First-principles data

At the r2SCAN+DMFT at 600 K with no U on the anions, paramagnetic level, orthorhombic NiCu3O6 in Cmmm, No. 65 shows a DMFT energy of the lowest plasmon for the most conductive or the average polarisation of 6.41 eV.

At the r2SCAN+U level, monoclinic Ni3Zn2O8 in C2/m, No. 12 shows a relative weight of four-phonon processes in the scattering of heat-conducting phonons at 300 K (r2SCAN+U Boltzmann transport) of 6.1 %.

According to r2SCAN, rhombohedral LuB3O6 in R3c, No. 161 has a density ρ of 4.60 g cm⁻³, a formation energy ΔEcp relative to the most competing phases of 80 meV/atom and a cohesion energy of 6.83 eV atom⁻¹.

According to Boltzmann equation in r2SCAN, trigonal ZnMgO2 in P3m1, No. 156 (temperature: 300) has a r²SCAN-calculated mean κph at 300 K of 44.9 W/mK, a 300 K lattice thermal conductivity (LTC) in the lowest-κ direction from r2SCAN Boltzmann transport calculations of 34.85 W/mK, a ratio of maximum to minimum directional lattice thermal conductivity at 300 K from the Boltzmann transport equation with the r2SCAN functional of 1.43, an average phonon broadening relative to mode frequency at 300 K from the BTE with the r2SCAN functional of 0.86 % and a fraction of the phonon thermal conductivity carried by interband tunneling at 300 K (r2SCAN BTE) of 0.25 %.

At the r2SCAN level, tetragonal Ni4SiB(211) in P4/nbm, No. 125 (spin-restricted) shows an electron work function of 4.99 eV.

At the Boltzmann equation in PET-MAD, on a structure that the potential relaxed and DFT didn't level, monoclinic GaInCdGeN4 in Pc, No. 7 (temperature: 300) shows an average lattice thermal conductivity at 300 K from the Boltzmann transport equation with a machine-learned potential of 32.25 W/mK, a κL along the highest-κL direction (BTE, MLIP, 300 K) of 33.40 W/mK, a κL along the lowest-κ direction at 300 K (MLIP, BTE) of 31.24 W/mK, an anisotropy factor κ_lat(max)/κ_lat(min) at T = 300 K from the BTE with MLIP force constants of 1.07, an average lattice thermal conductivity without isotope scattering at 300 K from the Boltzmann transport equation with a machine-learned interatomic potential of 33.58 W/mK and an average fractional linewidth Γ/ω at T = 300 K from the phonon BTE with an ML potential of 0.49 %.

At the r2SCAN, Reuss's bound at 300 K level, trigonal Ta6Al2O11 in P-3m1, No. 164 shows a bulk modulus (Reuss bound) at 300 K calculated with r²SCAN of 215.8 GPa.

According to r2SCAN, tetragonal Be2Pd in I4/mmm, No. 139 has a cell volume per atom of 10.3 A^3/atom.

According to PBEsol, MnBe in Pm-3m has a net magnetic moment μ of 1.19 μB/atom.

At the r2SCAN level, SrCa3Sn4O12 in Pm shows a shear modulus G of 88 GPa and a Young's modulus of 223 GPa.

According to r2SCAN, Ba2BiMgO6 in Fm-3m has a signed spin polarisation of the current (majority +, minority −) of -100 %, a lowest plasma frequency ωp along any direction of 1.52 eV, a maximum plasma frequency over all directions of 1.52 eV, a bulk resistivity times mean free path, ρ0λ of 35.0 10⁻¹⁶ Ω m², a minimum ρλ over the transport axes of 35.0 10⁻¹⁶ Ω m² and a ρλ along the worst axis of 35.0 10⁻¹⁶ Ω m².

According to r2SCAN+DMFT at 600 K with a fixed double counting, paramagnetic, with an assumed rate for phonons, tetragonal Al2Co4MnSc in P4/mmm, No. 123 (double counting: fixed, bands: r2scan, kelvin: 600) (remark: sensitive to the assumed scattering) has a paramagnetic DMFT Seebeck coefficient at 600 K of -30 uV/K.

According to HSE06, pyrochlore Lu2Ti2O7 in Fd-3m (wavelength: 193) has a refractive index n at 193 nm from the HSE06 band structure of 2.03 and a Δn at 193 nm (HSE06 bands) of 0.000.

According to HSE06, alpha-MoCuO4 in P-1, No. 2 (temperature: 300) has a relative contribution of four-phonon processes to the scattering of heat-carrying modes at 300 K, from the Boltzmann transport equation with HSE06 of 23.7 % and a HSE06 BTE mean free path Λ50 at 50% thermal conductivity accumulation at 300 K of 14.7 nm.

At the r2SCAN level, orthorhombic Ga3ZnCdAs3S2 in Pmn2_1, No. 31 shows a shear modulus G of 36 GPa and a Young's modulus of 93 GPa.

At the r2SCAN+rVV10 level, monoclinic Ga3AsS3 in Cm, No. 8 (temperature: 300) shows a r2SCAN-BTE phonon thermal conductivity at 300 K, maximised over all directions of 14.08 W/mK, a κL (avg., isotopically pure, 300 K, r2SCAN-BTE) of 13.15 W/mK, a fractional four-phonon contribution to the inverse lifetime of heat-carrying phonons at 300 K from Boltzmann transport theory at the r2SCAN level of 5.5 %, a r2SCAN BTE mean free path Λ50 at 50% thermal conductivity accumulation at 300 K of 111.8 nm, an aa component of the lattice thermal conductivity tensor at 300 K (BTE with r2SCAN force constants) of 12.65 W/mK and a BTE-calculated b-direction phonon thermal conductivity κph at 300 K in r2SCAN of 12.16 W/mK.